Simulation summary

Crystal  System  Method  Remark  Result
low-density amorphous InGaZnO4 (mass density 4.75 g/cm³) containing an H_i defect  structure 5, 168 atoms per cell, E_F = E_C, μ = ½E(H2)  HISS  a learned potential made the glass; not checked against measurements  defect formation energy at the lowest-energy site, q = +1 -0.56 eV; most-stable-site formation energy (charge -1, only hydridic H counted at -1) -0.30 eV; formation energy of a hydroxyl with two nearby trapped electrons at the most stable site in charge state -1 -0.42 eV
oxygen vacancy in amorphous indium–gallium–zinc oxide (In:Ga:Zn atomic ratio 2:1:2)  structure 6, 161 atoms per cell, E_F = E_C, μ = ½E(O2)  HISS  a learned potential made the glass; not checked against measurements  defect formation energy at the lowest-energy site, q = +2 2.72 eV; defect formation energy at the lowest-energy site, q = 0 2.99 eV
oxygen vacancy in amorphous indium–gallium–zinc oxide (In:Ga:Zn atomic ratio 5:1:6)  structure 5, 162 atoms per cell, E_F = E_C, μ = ½E(O2)  HISS  a learned potential made the glass; not checked against measurements  defect formation energy at the lowest-energy site, q = +2 3.06 eV; defect formation energy at the lowest-energy site, q = 0 3.18 eV
interstitial H in non-crystalline Ga-Zn oxide of metal ratio Ga:Zn = 1:1  structure 3, 162 atoms per cell, E_F = E_C, μ = ½E(H2)  DD-PBE0  a learned potential made the glass; not checked against measurements  defect formation energy at the lowest-energy site, q = +1 -0.03 eV; most-stable-site formation energy (charge -1, only hydridic H counted at -1) -0.96 eV
V_O defect in amorphous Ga-Zn oxide, Ga/Zn = 2/1  sample-averaged, E_F = CBM, ½O2 reference  HISS  a learned potential made the glass; not checked against measurements  defect formation energy at the lowest-energy site, q = +2 4.29 eV; defect formation energy at the lowest-energy site, q = 0 3.17 eV
an O vacancy in amorphous In-Ga-Zn oxide (In:Ga:Zn = 1:4:1)  mean over samples, Fermi level at the conduction band minimum, against ½O2  HSE06  a learned potential made the glass; not checked against measurements  defect formation energy at the lowest-energy site, q = +2 2.80 eV; defect formation energy at the lowest-energy site, q = 0 2.58 eV
oxygen vacancy in amorphous indium–gallium–zinc oxide (In:Ga:Zn atomic ratio 3:1:2)  sample-averaged, E_F = CBM, ½O2 reference  HSE06 (relaxed in HSE06)  a learned potential made the glass; not checked against measurements  defect formation energy at the lowest-energy site, q = +2 1.56 eV; defect formation energy at the lowest-energy site, q = 0 2.34 eV
oxygen vacancy in amorphous indium–gallium–zinc oxide (In:Ga:Zn atomic ratio 4:2:3)  structure 1, 168 atoms per cell, E_F = E_C, μ = ½E(O2)  r2SCAN  a learned potential made the glass; not checked against measurements; corrected for the glass's own relaxation  defect formation energy at the lowest-energy site, q = +2 1.90 eV
interstitial H in amorphous In-Ga oxide (In:Ga = 2:1)  180-atom sample no. 4, Fermi level at the conduction band minimum, against ½H2  HSE06 (relaxed in HSE06)  a learned potential made the glass; not checked against measurements; includes a lasting rearrangement of the glass  formation energy of a hydroxyl with two nearby trapped electrons at the most stable site in charge state -1 0.17 eV
oxygen vacancy in amorphous indium–gallium–zinc oxide (In:Ga:Zn atomic ratio 10:1:1)  sample-averaged, E_F = CBM, ½O2 reference  DD-PBE0  a learned potential made the glass; not checked against measurements  defect formation energy at the lowest-energy site, q = +2 1.72 eV; defect formation energy at the lowest-energy site, q = 0 2.24 eV
interstitial hydrogen in amorphous indium gallium zinc oxide (In:Ga:Zn = 1:2:1)  structure 6, 171 atoms per cell, E_F = E_C, μ = ½E(H2)  r2SCAN  a learned potential made the glass; not checked against measurements  defect formation energy at the lowest-energy site, q = +1 -1.01 eV; most-stable-site formation energy (charge -1, only hydridic H counted at -1) 0.83 eV
V_O defect in amorphous In-Zn oxide, In/Zn = 1/2  structure 2, 156 atoms per cell, E_F = E_C, μ = ½E(O2)  HISS  a learned potential made the glass; not checked against measurements; corrected for the glass's own relaxation  defect formation energy at the lowest-energy site, q = +2 2.50 eV; defect formation energy at the lowest-energy site, q = 0 2.68 eV